Calculations on substitutional Br on the Te site (next to 3 Ta) in TaMoSe2Te2 (No. 156) (substituted fraction x = 1/8) with r²SCAN+D3(BJ) yield an energy of substitution of -1.33 eV.
With DFT (PBEsol), we obtain for S substituting for N (next to 4 Ga) in Ga2AlN3 (P3m1) (under +4.5% of biaxial strain in the (0001) plane ({111} on the underlying cubic axes), 1 in 12) an a of 3.294 angstrom, a lattice parameter c of 7.766 angstrom, a mean dopant-site bond length (CN = 4) of 2.306 angstrom and a relative change in mean atomic volume of 2.416 %.
With SevenNet-l3i5 (machine-learned potential), we obtain for Ga6PAs5 (No. 8) a volume of 23.2 Å³/atom.
Calculations on SnHfGeSiO8 (No. 44) with r2SCAN meta-GGA (remark: doubtful: it includes the strain energy of another functional's geometry) yield an excess enthalpy over a mechanical mixture of Imm2 SnGe2SiO8 and Imm2 SnHf2SiO8 of 21.29 meV atom⁻¹.